Crystal & Space group & Method & ΔH$_{f}$ [eV per atom] \\
\hline
ErWB4 & Pbam & r2SCAN meta-GGA & -0.66 \\
HgSmCsTe$_{3}$ & Cmcm & r²SCAN+rVV10 & -1.20 \\
Ni$_{4}$CuO$_{8}$ & Cm & r²SCAN+U & -0.81 \\
MoAlF$_{6}$ & P2$_{1}$/c & r²SCAN+U+rVV10 & -3.33 \\